When C_O-Vac_O in monoclinic hafnium oxide (charge -2, on the O site with 4 Hf at 2.14 to 2.25 Å) is calculated with DFT (r2SCAN) (remark: such values missed their lab check), the initial-state shift in O 1s core-electron binding energy (ΔCEBE) from its perfect-crystal value, for a single atom 2.8 Å from the defect center is -0.39 eV, the initial-state ΔEB(O 1s), defective minus perfect crystal, for a single atom 2.9 Å from the defect centre (lower signed value of 2 site types there) is -0.70 eV, the initial-state chemical shift of the oxygen 1s binding energy, referenced to the perfect lattice, for the atom with the higher value of 2 distinct kinds lying 2.9 Å from the centre of the defect is -0.34 eV, the initial-state ΔEB(O 1s), defective minus perfect crystal, for a single atom 3.0 Å from the defect centre (lower signed value of 2 site types there) is -0.48 eV, the initial-state chemical shift of the oxygen 1s binding energy, referenced to the perfect lattice, for the atom with the higher value of 2 distinct kinds lying 3.0 Å from the centre of the defect is -0.24 eV and the initial-state shift in O 1s core-electron binding energy (ΔCEBE) from its perfect-crystal value, for a single atom 3.1 Å from the defect center is -0.51 eV. When As on O's site in monoclinic ZrO2 (space group P21/c) (charge -1, on the O site with 3 Zr at 2.05 to 2.16 Å) is calculated with DFT (r2SCAN) (remark: such values missed their lab check), the initial-state shift in O 1s core-electron binding energy (ΔCEBE) from its perfect-crystal value, for a single atom 2.7 Å from the defect center is -0.43 eV, the initial-state ΔEB(O 1s), defective minus perfect crystal, for a single atom 2.8 Å from the defect centre (lower signed value of 2 site types there) is -0.35 eV, the initial-state chemical shift of the oxygen 1s binding energy, referenced to the perfect lattice, for the atom with the higher value of 2 distinct kinds lying 2.8 Å from the centre of the defect is -0.23 eV, the initial-state ΔEB(O 1s), defective minus perfect crystal, for a single atom 2.9 Å from the defect centre (lower signed value of 2 site types there) is -0.35 eV, the initial-state O 1s core-level binding energy shift relative to the pristine crystal, averaged over 2 atoms at 2.9 Å from the defect center (higher value of 2 inequivalent site types at that distance) is -0.28 eV and the initial-state shift in O 1s core-electron binding energy (ΔCEBE) from its perfect-crystal value, for a single atom 3.0 Å from the defect center is -0.09 eV.